We ran r2SCAN+rVV10 on RbK2CdBr5 [I4/mcm] and found that its formation energy is -1.66 eV/atom.
We ran r2SCAN on NiPt2 [P21/c] and found that its formation energy is -0.09 eV/atom.
When V2RhPd [P4/mmm] is calculated with r2SCAN, the formation energy is -0.32 eV/atom.
When triclinic Np2Li6O7 [#2] is calculated with r2SCAN, the formation energy is -2.63 eV/atom.
When monoclinic calcium heptafluorotantalate [#11] is calculated with r2SCAN, the formation energy is -3.78 eV/atom.
When trigonal Al2Pt3NiY2 [#156] is calculated with r2SCAN, the formation energy is -1.09 eV/atom.
We ran r2SCAN on orthorhombic Fe5Hf2B4 [#69] and found that its formation energy is -0.33 eV/atom.
We ran r2SCAN on Ti3VPt12 [P4/mmm] and found that its formation energy is -0.82 eV/atom.
When tetragonal Zn2Pd5La2 [#123] is calculated with r2SCAN, the formation energy is -0.72 eV/atom.
We ran r2SCAN on BaPtIn [C2/m] and found that its formation energy is -0.81 eV/atom.
When monoclinic Cr2MnTl3S6 [#12] is calculated with r2SCAN, the formation energy is -0.79 eV/atom.
When rhombohedral Cr3Na3SiSe8 [#166] is calculated with r2SCAN, the formation energy is -0.97 eV/atom.